Simulation summary

Formula  Functional  Shortest C–Rh bond length between adsorbate and surface [Å]  Maximum C-H bond length within the adsorbate [Å]  Carbon–carbon bond length in the adsorbate [Å]
CH₃CH/Rh(211)  rev-vdW-DF2  2.02  1.11  1.50